Calculated properties

At the PBEsol ΔSCF on r²SCAN+rVV10 geometries level, a surface Rh atom (bonded to 2 H and 9 Rh; level with the adsorbate-free surface's top heavy atom) beside reacted H2 (split into 2 × H (on Rh)) on clean Rh(111) surface (surface concentration Γ = 1.01 nm⁻²) (remark: other products may be lower) shows a core-level Rh 3d5/2 binding energy (from the Fermi level, calibrated to one measured line) of 306.82 eV and a core-level Rh 3d5/2 binding-energy shift (relative to the substrate's own line) of -0.40 eV.